Computed values

crystal  space group  functional  electron effective mass [m_e]
palladium platinum sulfide PdPtS2  Pmna, orthorhombic  r2SCAN  0.86
cesium barium copper chloride Cs2BaCu2Cl6  C2/m, monoclinic  r2SCAN+rVV10  0.48
Rb2YGaCl6  R-3  r2SCAN+rVV10  1.10
C4H3Cl2NS  P2_1/c, monoclinic  r2SCAN+rVV10  2.10
C7H11NO4S  P-1  r2SCAN+rVV10  7.40
Tl3CmS3  P2_1/m, monoclinic  r2SCAN+rVV10  0.33
C14H14CuIN2O2  Pc, monoclinic  r2SCAN+rVV10  8.00
BaRe2O8  P-3m1  r2SCAN+rVV10  1.70
Fr2PbCl4  I4/mmm  r2SCAN+rVV10  0.41
C8H8Cl2N2  P21/c  r2SCAN+rVV10  6.60
cerium plutonium sulfide Ce2PuS6  Immm, orthorhombic  r2SCAN  16.00
C12H9Cl2CuN3S  Cc, monoclinic  r2SCAN+rVV10  9.50
In2GeF6  Fm-3m, cubic  r2SCAN  0.55
BiAlF6  R-3  r2SCAN  1.00
Ba3(BO3)2  Pnnm  r2SCAN  0.66
Ra2GaGeN  P2_1/m, monoclinic  r2SCAN+rVV10  0.45